First-principles data

formula  case  functional  remark  free-surface segregation energy from a substitutional site in bulk Ir (negative if bound) (solute at its most stable site on either fracture surface) [eV]
Th-doped Σ11 (113)[1-10] symmetric tilt grain boundary in fcc Ir  0.86 nm² per solute atom  r²SCAN  not checked against measurements  -4.95